DFT results

[r2SCAN] YPd2Al (P63/mmc): formation energy from the elements = -0.96 eV per atom
[r²SCAN+rVV10] Ra₂PrInSe₅ (radium praseodymium indium selenide) (Cmc2₁, orthorhombic): formation energy from the elements = -1.87 eV per atom
[r2SCAN] NdIrGe (neodymium iridium germanide) (Pnma, orthorhombic): formation energy from the elements = -0.90 eV per atom
[HSE06] Zn₄OTe₃ (P-43m, cubic): formation energy from the elements = -0.63 eV per atom
[r2SCAN] BiCd₂O₆As (Cmc2₁, orthorhombic): formation energy from the elements = -1.40 eV per atom
[r²SCAN+rVV10] CsHoTe₂ (cesium holmium telluride) (R-3m, rhombohedral): formation energy from the elements = -1.65 eV per atom
[r2SCAN] Zr₆N₅ (zirconium nitride) (C2/m, monoclinic): formation energy from the elements = -1.77 eV per atom
[HSE06] Sr3Ga3Ge2TaO14 (P321): formation energy from the elements = -2.46 eV per atom
[r²SCAN+rVV10] TeO2 (P212121): formation energy from the elements = -1.12 eV per atom [measured: TeO2 (P41212): formation enthalpy = -77.3 kcal/mol, or -1.12 eV/atom (298 K)]
[r2SCAN] Sr₃Zn₃Al₂ intermetallic (Cmcm, orthorhombic): formation energy from the elements = -0.25 eV per atom
[r2SCAN] Y5Pd2 (C2/c): formation energy from the elements = -0.54 eV per atom
[r2SCAN] Ca₃In intermetallic (P6₃/m, hexagonal): formation energy from the elements = -0.37 eV per atom
[r2SCAN] Hf₄S (hafnium sulfide) (P2/c, monoclinic): formation energy from the elements = -0.62 eV per atom
[r2SCAN] Sr₃PuN₄ (strontium plutonium nitride) (Fmm2, orthorhombic): formation energy from the elements = -1.04 eV per atom
[r2SCAN] AlAsO₃ (Pnma, orthorhombic): formation energy from the elements = -2.05 eV per atom
[r2SCAN] Ta2W3Re2 (I4/mmm): formation energy from the elements = -0.19 eV per atom